Simulation summary

Q: What does ωB97X-D3(BJ) give for the gas-phase protolysis Nb(N(CH3)2)5 + H2O2 → Nb(N(CH3)2)4(OOH) + HN(CH3)2?
A: The Nb–N bond distance (reacting bond, first reactant) is 2.03 Å, the Mayer bond order of the first reactant's reacting niobium–nitrogen bond is 0.93, the Hirshfeld partial charge on the Nb atom of the first reactant is 0.85 e, the H–O bond length (reacting bond, second reactant) is 0.97 Å and the second-reactant Mayer bond order for the H–O bond that undergoes reaction is 0.98.